Computed values

gaseous SnEt2, name: diethyltin by CCSD(T)//ωB97X-D3(BJ) (remark: not checked against measurements) -> vertical IE 7.82 eV, adiabatic ionisation potential (AIP) 7.48 eV, electron affinity at the fixed neutral geometry 0.75 eV, AEA 0.86 eV, vertical detachment energy of the anion 0.89 eV
gaseous WH2F2, name: difluorodihydridotungsten by r2SCAN-D4//ωB97X-D3(BJ) (remark: not checked against measurements; a ground state's spin is unsure) -> vertical IE 8.74 eV, adiabatic ionisation potential (AIP) 8.22 eV, electron affinity at the fixed neutral geometry 0.61 eV, AEA 0.87 eV, vertical detachment energy of the anion 1.87 eV
gaseous SF2, name: sulfur difluoride by ωB97M-V//ωB97X-D3(BJ) (remark: not checked against measurements) -> vertical IE 10.25 eV, vertical detachment energy of the anion 3.25 eV
gaseous Ir(CO)(CNMe), name: carbonyl(methyl isocyanide)iridium by PBE0-D3(BJ)//ωB97X-D3(BJ) (remark: not checked against measurements) -> vertical IE 7.38 eV, AEA 1.46 eV, vertical detachment energy of the anion 2.37 eV
gaseous SnH3(OH), name: trihydrido(hydroxo)tin by PBE0-D3(BJ)//ωB97X-D3(BJ) (remark: not checked against measurements) -> vertical IE 10.51 eV, adiabatic ionisation potential (AIP) 10.14 eV
gaseous Ge(NH2)2, name: diamidogermanium by PBE0-D3(BJ)//ωB97X-D3(BJ) (remark: not checked against measurements) -> vertical IE 9.03 eV, adiabatic ionisation potential (AIP) 8.54 eV
gaseous TaCl4(OAc), name: (acetato)tetrachlorotantalum by r2SCAN-D4//ωB97X-D3(BJ) (remark: not checked against measurements) -> vertical IE 10.27 eV, adiabatic ionisation potential (AIP) 9.78 eV, electron affinity at the fixed neutral geometry 1.90 eV, AEA 2.14 eV, vertical detachment energy of the anion 2.41 eV
gaseous GeHEt2, name: diethylhydridogermanium by r2SCAN-D4//ωB97X-D3(BJ) (remark: not checked against measurements) -> vertical IE 7.49 eV, adiabatic ionisation potential (AIP) 6.65 eV, electron affinity at the fixed neutral geometry 0.58 eV, AEA 1.27 eV, vertical detachment energy of the anion 1.73 eV
gaseous SiF3(dmae), name: (2-dimethylaminoethoxy)trifluorosilane by r2SCAN-D4//ωB97X-D3(BJ) (remark: not checked against measurements) -> vertical IE 9.95 eV, adiabatic ionisation energy to the rearranged cation 7.77 eV
gaseous SeH(SiH3), name: hydrido(silyl)selenium by CCSD(T)//ωB97X-D3(BJ) (remark: not checked against measurements) -> vertical IE 9.45 eV, adiabatic ionisation potential (AIP) 9.19 eV
gaseous SiCl3(NH3), name: amminetrichlorosilicon by PBE0-D3(BJ)//ωB97X-D3(BJ) (remark: not checked against measurements) -> vertical IE 7.91 eV, adiabatic ionisation potential (AIP) 5.39 eV, electron affinity at the fixed neutral geometry 1.14 eV, adiabatic electron affinity (AEA) with the anion as a loose complex of fragments 2.71 eV, negative-ion vertical detachment energy (ion made up of loosely held fragments) 3.88 eV
gaseous Ga(CF3), name: (trifluoromethyl)gallium by ωB97M-V//ωB97X-D3(BJ) -> vertical IE 9.18 eV